[r2SCAN] Ta2ZrVN4 (space group P4mm) (remark: not the ground state; doubtful): formation enthalpy = -1.24 eV/atom
[HSE06] RbK2ReO4 (space group #82), under 15 GPa pressure: calculated minimum direct energy gap = 3.741 eV
[r2SCAN+rVV10] Lu2SiO5 (space group #15): formation enthalpy = -3.50 eV/atom
[r2SCAN] L12 TiIr3 (space group #221), under 2 GPa pressure (remark: doubtful; without LO-TO splitting): highest-frequency Γ mode without LO–TO splitting = 213 1/cm
[HSE06] VCrIr3Mn3 (space group #187), +2% [11-20] uniaxial strain (remark: doubtful: the cells may differ in a second way, such as a distortion that only some of them made, so their differences needn't come from the stated change): average DOS within approximately ±0.2 eV of the Fermi level = 0.541 states/eV per atom, E_strain = -26.37 meV/atom, longitudinal stress in uniaxial tension (+) or compression (−) = -3.945 GPa
[PBEsol] TlPSSe2 (space group #71), cell parameters taken from CsPSSe2 (remark: without LO-TO splitting): highest-frequency Γ mode without LO–TO splitting = 501 1/cm
[r2SCAN] SrZrPt2 (space group #123): average DOS within approximately ±0.2 eV of the Fermi level = 0.573 states/eV per atom
[MACE-MPA-0 (machine-learned potential)] CdZn3O4 (space group #115), +1% [001] uniaxial strain, lateral dimensions fixed (remark: without LO-TO splitting): highest-frequency Γ mode without LO–TO splitting = 505 1/cm
[PBEsol] Si3Ge2Sn (space group #119), -2.4% [001] uniaxial strain: mean atomic volume = 22.7 Å³ per atom
[PBEsol] Ba3Sr5Sn16 (space group Pm): maximum zone-centre phonon frequency ω_max of the modelled cell = 170.8 1/cm, mixing enthalpy with respect to Pnma BaSn2 and Pnma SrSn2 = 14.36 meV/atom
[SevenNet-l3i5 (machine-learned potential)] CsIrO2 (space group #166): formation enthalpy = -0.66 eV/atom
[DD-r2SCANH] Ga3P2As (space group #119): calculated VBM–CBM gap = 2.16 eV